gallium scandium indium oxide (GaScIn2O6) in R3, #146 | LDA (remark: doubtful: it includes the strain energy of another functional's geometry) | energy relative to the composition-weighted average of GaIn3O6 and GaSc3O6 in their R3 forms: 9.889 meV per atom